With PBEsol ΔSCF on r2SCAN+rVV10 geometries, we obtain for a surface Hf atom (bonded to 6 O, and to F of the adsorbate; 1.8 Å below the adsorbate-free surface's top heavy atom) beside intact adsorbed CH3F on surface-hydroxylated m-HfO2(-111) (2.3 OH_t and 2.3 OH_br per nm²) (coverage 0.76 per nm²) (remark: its lab check passed, but had no case like this; less sure for a transition metal in a compound) a Hf 4f7/2 chemical shift referenced to the substrate's own Hf 4f7/2 line of 0.26 eV.